Crystal, Space group, Case, Functional, Formation energy E_f [eV]
Zr4C2NO, R-3m, "neutral N-site vacancy, 32-atom supercell, elemental reference states", MACE-MPA-0 (machine-learned potential), 3.29